Zn2GeO4 in I-42d by evGW0 from r2SCAN => E_g^dir (evGW₀) 5.10 eV [lab value: Zn2GeO4 (R-3): band gap 4.9 eV (300 K)]